First-principles data

r2SCAN+rVV10 predicts that the reaction Zr-O + H2S → Zr-SH + H-O of one molecule with one Zr-O bond in amorphous ZrO2 (lowest found in a search over such bonds) (remark: this method missed its lab check on reaction energies; a learned potential made the glass; the search is unsure in glasses with a metal) has a reaction energy (from the free gas and the empty glass, negative if favourable) of 0.24 eV.

r2SCAN+rVV10//rev-vdW-DF2 predicts that the reaction Hf(N(CH3)2)4(NH)* → Hf(N(CH3)2)3(NH)* + N(CH3)2* on Hf/N-terminated HfN(100) (remark: this method puts whole depositions too far uphill) has a reaction energy (each species adsorbed separately) of -0.22 eV.

rev-vdW-DF2//r2SCAN+rVV10 gives the etch step *TaF3 + *F → TaF4(g) (the Ta is an adatom, and takes F from the terrace) on Ta(110) with a terrace F coverage of 0.8 nm⁻² (1.23 nm² surface cell) (remark: not checked against measurements; its electronic state is in doubt; the open-shell product is less sure) a reaction energy (to the separated products) of 3.11 eV.

r2SCAN+rVV10 predicts that the reaction OMe* → O* + CH3* (ligand's decomposition on a metal; following MeOH → OMe* + H) on bare Co(0001) facet (0.84 nm² surface cell) (remark: not checked against measurements) has a reaction energy of -0.24 eV.

rev-vdW-DF2 gives dissociative splitting of H2(ads) to 2 H(ads) over Al-terminated Ni2Al3 (10-11) (remark: not checked against measurements) a reaction energy (each species adsorbed separately) of -0.80 eV.

RPBE//rev-vdW-DF2 predicts that the reaction MoCl4* + H* → MoCl3* + HCl* on Mo/Si-terminated tetragonal MoSi2(110) (remark: this method puts whole depositions too far uphill) has a reaction energy (each species adsorbed separately) of 1.30 eV.

rev-vdW-DF2 on r2SCAN+rVV10 geometries gives the reaction Si-CH3 + H2S → Si-SH + CH4 of one molecule with one Si-CH3 bond in Si30C10O55H30 model of organosilicate glass (SiCOH) with a methyl-to-silicon ratio of 1:3 (attack on Si bonded to 3 O and 1 C, cleaving one typical 1.83 Å bond to C that carries 3 H and 1 Si, at 110°, 111° and 112° to that bond) (remark: the same calculation in r2SCAN+rVV10 missed its lab check on reaction energies; the glass is a bond-switching model) a reaction energy (from the free gas and the empty glass, with the by-product removed to the gas, negative if favourable) of -0.58 eV.

rev-vdW-DF2//r2SCAN+rVV10 predicts that the reaction O-AlCl2* + H2O → O-AlCl(OH)* + HCl (co-reactant's ligand exchange; following O-H* + AlCl3 → O-AlCl2* + HCl; the grafted Al is bonded to one O and one OH of the surface) on hydroxylated hexagonal La2O3(0001) surface with 10.0 OH/nm² (1.20 nm² surface cell) (remark: not checked against measurements; other bonds change too) has a reaction energy (from the separated reactants to the separated products) of 0.39 eV, a reaction energy (from the separated reactants to the adsorbed products, before desorption) of 0.12 eV and a desorption energy of the gaseous product of 0.27 eV.